DFT results

Ba2BiI (No. 123) by WC -> E_form -1.50 eV atom⁻¹
AgSbF6 (No. 225) by HSE06 hybrid DFT (remark: doubtful: it includes the strain energy of another functional's geometry) -> E_form -2.14 eV atom⁻¹
RbCoS2 (No. 166) by GGA-PBEsol -> E_form -0.68 eV atom⁻¹
AlGaSSe2 (No. 1) by rSCAN (remark: doubtful: it includes the strain energy of another functional's geometry) -> E_form -0.89 eV atom⁻¹